Computed values

Within HSE06 hybrid DFT, Ta on Zr's site next to Y on Zr's site in monoclinic ZrO2 (P21/c) (charge +1, spin 1/2, about C1 symmetry, nucleus: O with 3 Zr at 2.06 to 2.16 Å, 2.69 Å from the atom with the most spin) is found to have a net p-electron spin within the atom's projector augmented-wave sphere of 0.023 electrons. The Be_Ga–Zr_Ga center in β-Ga2O3 (C2/m) (charge +1, spin 1/2, on the Ga site with 4 O at a mean 1.84 Å and the Ga site with 6 O at a mean 2.00 Å, about C1 symmetry, nucleus: O with 1 Be at 1.60 Å and 2 Ga at 1.83 to 1.94 Å, 2.66 Å from the atom with the most spin) was studied in HSE06 hybrid DFT, where its net p-electron spin within the atom's projector augmented-wave sphere equals 0.021 electrons.